{"compound": "orthorhombic CoGeTe", "space_group": "Pbca, #61", "method": "r²SCAN+rVV10", "volume per atom [Å^3/atom]": 17.5}